Simulation summary

Calculations on the (001) surface plane of β-MnB (slab thickness = 6.2 Å) with PBE yield a magnetic moment of 0.84 μB/atom.

With HSE06, we obtain for rhombohedral AlB3SbAs3 [R3m] (remark: doubtful: it includes the strain energy of another functional's geometry) a mixing energy relative to AlB3Sb4 and AlB3As4 in the P-43m structure of 43.82 meV atom⁻¹.

Calculations on SnWS2TeSe [P3m1] with rVV10 yield a near-Fermi-level density of states (DOS, window half-width ≈ 0.4 eV) of 0.248 states/eV per atom.

Calculations on ScTaGe4 [F222] with PW91 yield a near-Fermi-level density of states (DOS, window half-width ≈ 0.4 eV) of 0.369 states/eV per atom.

Calculations on the (10-10) surface of NiAs-type SnCu [P63/mmc] (7.1 Å film) with PBEsol yield a surface energy of 1.00 J/m².

Calculations on tetragonal Cd2Y2KCsN4 [I-42m] with MACE-MPA-0 (machine-learned potential) yield an atomic volume of 24.6 Å^3/atom.

Calculations on the (100) surface plane of tetragonal In2Te5 [I4/m] (slab thickness = 4.0 Å) with PBEsol yield an electron work function of 5.57 eV.

Calculations on the (110) surface plane of monoclinic MoW6 [C2/m] (slab thickness = 13.0 Å) with PBEsol yield a near-Fermi-level density of states (DOS, window half-width ≈ 0.2 eV) of 0.669 states/eV per atom.

With HSE06, we obtain for monoclinic TiHfO4 [P2/c] a calculated band gap Eg of 4.75 eV. When TiHfO4 (orthorhombic, Pbcn) is measured, the optical gap is 3.42 eV (film, annealed, indirect allowed transition, XPS Hf:Ti 0.38:0.62, optical absorption).

Calculations on Fe substituting for Co (site 2 of 2) in Co3Ni2Si10 [C2/m] (1 in 6) with LDA (remark: doubtful: it includes the strain energy of another functional's geometry) yield a substitutional energy of 0.50 eV.

Calculations on a neutral gallium-on-arsenic antisite defect in tetragonal GaAs [I-4m2] (32-atom supercell at -2% (001) epitaxial strain) with PBE yield a mean radial shift ⟨Δr⟩ of the defect's first neighbours (negative if inward) of -0.014 Å and a largest displacement of a host atom of 0.077 Å.

With PBE, we obtain for orthorhombic NiSi [Pnma] (remark: doubtful: it includes the strain energy of another functional's geometry) a formation energy of -0.48 eV atom⁻¹. In the lab, it shows a formation enthalpy of -85.3 kJ/mol, or -0.442 eV/atom (298 K).

Calculations on the (001) surface plane of monoclinic LiRbF2 [C2/c] (slab thickness = 11.6 Å) with PBEsol yield a mean NN distance of 2.045 Å, a geometric slab thickness excluding atomic radii of 10.50 Å and a minimum distance between any two atoms of 1.746 Å.

With PBEsol, we obtain for orthorhombic CoFe3Y2B4 [C222] a magnetic moment of 0.07 μB/atom.

Calculations on a chlorine-for-oxygen substitution (4-fold site) in baddeleyite (ZrO2) (site fraction 1/16) with PBEsol (remark: doubtful: it includes the strain energy of another functional's geometry) yield a substitutional energy of 5.12 eV.

With PBE, we obtain for the (100) surface of HfNiSi2 [Pmn21] (5.8 Å film) a near-Fermi-level density of states (DOS, window half-width ≈ 0.2 eV) of 0.607 states/eV per atom.

Calculations on a neutral silicon-on-cobalt antisite defect in fluorite-type CoSi2 [Fm-3m] (supercell size: 24 atoms) with PW91 yield a near-Fermi-level density of states (DOS, window half-width ≈ 0.4 eV) of 0.247 states/eV per atom.

With PBEsol, we obtain for a neutral interstitial copper atom in monoclinic AlGa5N6 [Cm] (36-atom supercell, elemental reference states) an E_form of 5.85 eV.

With PBEsol, we obtain for the (010) surface of CrTaN2 [Cm] (4.1 Å film) (remark: not the ground state) an electron work function of 3.69 eV.

Calculations on a (0001) thin film of Co2Fe3 (~8 Å slab cut parallel to {111} of the cubic parent structure, with Mn occupying the outermost Co sites) with PBE yield a near-Fermi-level density of states (DOS, window half-width ≈ 0.2 eV) of 1.104 states/eV per atom, a spin polarization near EF of -58.82 % and a largest atomic spin magnetic moment of 3.749 μB.

With PBEsol, we obtain for an iridium-for-iron substitution in löllingite (FeAs2) (site fraction 1/8) a total magnetic moment per cell of 0.968 μB and a largest atomic spin magnetic moment of 0.431 μB.

Calculations on the (001) surface of scheelite-type YVO4 [I41/a] (5.6 Å film) with r2SCAN yield an IP of 7.64 eV.

With PBEsol, we obtain for a 2D sheet of Sb2As2P3I3 (remark: doubtful: it includes the strain energy of another functional's geometry) a ΔE_mix vs. isostructural 2D As4P3I3 and 2D Sb4P3I3 of -7.612 meV atom⁻¹.

With PBE+D3, we obtain for the (0001) surface of GaAlO3 [R-3] (17.9 Å film) an E_vac − E_CBM of 3.12 eV.